Simulation summary

| Crystal | Symmetry | Case | Theory | Average volume per atom [Å^3/atom] |
|---|---|---|---|---|
| GaAlN2 | R3m | +2% biaxial strain in the (0001) plane | PET-OMat-S (machine-learned potential) | 11.6 |
| CsCN | Pmmn | - | PBEsol | 30.2 |
| HfZr3Pd2 | P4mm | at 4 GPa | HSE06 | 19.3 |
| MoP2 (molybdenum diphosphide) | Fd-3m, cubic | - | mBEEF | 46.1 |
| Ga2In2PAs3 | R3m, rhombohedral | at a pressure of 4 GPa | PBEsol | 23.4 |
| Ni2TaP2 | P-3m1, trigonal | - | r2SCAN+rVV10 | 13.3 |
| Y6C2NO3 | C2/m, monoclinic | at a pressure of 6 GPa | PBEsol | 14.0 |
| InScY2O | P4/mmm, tetragonal | - | r2SCAN+rVV10 | 20.2 |
| Al2In3P2As3 | R3m, rhombohedral | - | r2SCAN+SOC | 25.1 |
| Sn2LiI5 | C2, monoclinic | +2% uniaxial strain parallel to [100] | r2SCAN | 40.6 |
| Sc2IrAg | Fm-3m | - | SCAN+rVV10 | 17.6 |
| ZnVCaF6 | P312, trigonal | +1.2% (0001) biaxial strain | PBEsol | 13.2 |
| W2ScB4 | Immm, orthorhombic | - | optB88-vdW | 10.1 |
| Sn2In7 | P-31m, trigonal | - | r2SCAN | 26.5 |
| NbPbNO2 | I4cm, tetragonal | - | HSE06 | 14.1 |
| CrTa7 | Cmmm, orthorhombic | - | optB88-vdW | 17.4 |
| InAlZr8 | P4/m, tetragonal | - | PET-OMat-S (machine-learned potential) | 22.2 |
| GaInNa2Te4 | I-42m, tetragonal | - | vdW-DF2 | 39.4 |
| HgCs2ClBr3 | Immm, orthorhombic | +0.5% (100) biaxial strain | PET-OMAD-S (machine-learned potential) | 37.5 |
| Sn3IrLa | I4mm, tetragonal | - | vdW-DF-cx | 25.2 |
| GeSi2 | I4_1/amd, tetragonal | - | r2SCAN | 20.9 |
| V5Al | Cmmm | - | HSE06 | 13.4 |
| GaInSc2O6 | P-3m1, trigonal | -2% uniaxial strain parallel to [0001] | r2SCAN | 12.1 |
| NiAs-type barium oxide | P6_3/mmc, hexagonal | +1.2% uniaxial strain parallel to [1-100] | PET-OMat-S (machine-learned potential) | 21.5 |
| AuGa7 | Fm-3m | - | r2SCAN | 17.6 |
| Ga2Au2CaSr | P-3m1, trigonal | - | PBEsol | 22.5 |
| TaCa2RbO5 | Immm, orthorhombic | - | SevenNet-l3i5 (machine-learned potential) | 15.1 |
| Ru5Mo | P-62m, hexagonal | - | OFR2 | 13.7 |
| ZrHf3Se5Te3 | P3m1, trigonal | - | rVV10 | 27.8 |
| CuYOSe | P4/nmm, tetragonal | at a pressure of 10 GPa | SevenNet-l3i5 (machine-learned potential) | 15.2 |
| TiCaB4 | P6/mmm, hexagonal | - | r2SCAN+rVV10 | 10.1 |
| NiPt2Fe | P4/mmm, tetragonal | - | EAM (force field) | 12.7 |